First-principles data

Cs3InF4 (No. 160)
functional: DD-r²SCANH
calculated bandgap: 5.72 eV

Y5CuTe4 (I4/m)
functional: DFT (PBEsol)
single-crystal elastic constant C33: 169.5 GPa
single-crystal elastic constant C44: 21.12 GPa
Poisson's ratio (Hill): 0.275
polycrystalline longitudinal sound velocity: 4.221 km/s
transverse elastic wave velocity in the polycrystal: 2.351 km/s
θD from elastic constants: 259.5 K

MgRh2Zn3Si2 (P3m1), neutral Si vacancy (site 1 of 2), 32-atom cell, from the pure elements
functional: hybrid DFT (HSE06)
remark: doubtful: it includes the strain energy of another functional's geometry
defect formation enthalpy ΔHf: 2.25 eV

Cs2Tl3Br5 (No. 12), Zn_Tl center (6-fold site), 1 of 9 replaced
functional: AM05
substitutional energy: 2.12 eV

Al2NP (No. 156), O_P center (site 2 of 2), 1 of 8 replaced
functional: MACE-MPA-0 (machine-learned potential)
substitutional energy: -4.24 eV

IrSn (No. 164), Pb_Ir center, 1 of 18 replaced
functional: r²SCAN+SOC
remark: doubtful: it includes the strain energy of another functional's geometry
substitutional energy: 1.83 eV

In4P2AsSb (No. 115), P_Sb (q = 0) center, supercell size: 32 atoms, reference: pure elements
functional: PET-OMAD-S (machine-learned potential)
defect formation enthalpy ΔHf: -0.31 eV

FePt2 (No. 189)
functional: hybrid DFT (HSE06)
calculated bandgap: 0.00 eV

Sc3Cu4Si2 (No. 189)
functional: hybrid DFT (HSE06)
electronic DOS in a window of about ±0.2 eV centered on the Fermi energy: 0.374 states/eV per atom

Nb3Ni2 (No. 139)
functional: hybrid DFT (HSE06)
electronic DOS in a window of about ±0.4 eV centered on the Fermi energy: 0.687 states/eV per atom

Ga2AlInAs3Sb (No. 8)
functional: PET-MAD-S 1.6 (machine-learned potential)
atomic volume: 25.7 Å³/atom

LaNi2In (No. 166), (11-20) slab, 11.1 Å thin film
functional: SevenNet-0 (machine-learned potential)
surface energy per unit area: 0.91 J m⁻²

MoIr4Cu3Al4 (No. 5)
functional: vdW-DF3-opt1
calculated bandgap: 0.00 eV

Ba3Zn4Ga2 (No. 12), Cd_Zn center (next to 2 Ga and 1 Zn), 1 of 12 replaced
functional: SG4
remark: doubtful: it includes the strain energy of another functional's geometry
substitutional energy: -0.15 eV

orthorhombic cadmium diphosphide, Tl_Cd center, 1 of 8 replaced
functional: DFT (r2SCAN)
substitutional energy: 1.44 eV

FeSn2 (Fmmm)
functional: DFT (r2SCAN)
a: 5.323 Å
length of lattice vector b: 9.293 Å
c: 9.332 Å